Computed values

* Al1 B1 P2 [Pmn2_1, #31], In dopant on an Al site, 1 of 8 replaced: r2SCAN ΔE_sub 1.33 eV
* O2 Sr1 Zn1 [P3_121, #152]: PBEsol CBM effective mass 0.36 m0
* Ga1 Pt6 Ti1 [P4/mmm, #123]: PBEsol cell volume per atom 14.8 A^3/atom
* Ga2 Rh1 Sr6(10-10) slab [P-62m, #189], thickness t = 15.3 Å: r2SCAN+SOC N(E) within ~0.2 eV of EF 0.767 states/eV per atom
* Mn2 Ta1 Ti3, (101) film, slab thickness of about 11 Å, indexed in the ordered cell, Mn atoms nearest the surface replaced with Cu: PBEsol N(E) within ~0.2 eV of EF 1.005 states/eV per atom
* half-Heusler HfRhAs [F-43m, #216], neutral Rh interstitial, 24-atom supercell: r2SCAN net spin magnetisation per cell 1.074 μB, largest atomic spin magnetic moment 0.535 μB
* CdZn2STe2 [C222]: HSE06 calculated largest energy gap near the Fermi level 0.633 eV, calculated HOMO-LUMO gap 0.633 eV
* Co1 Fe4 Mn2(11-20) slab [R3m, #160], thickness t = 3.6 Å: PBEsol (remark: doubtful) net magnetic moment μ 1.91 μB per atom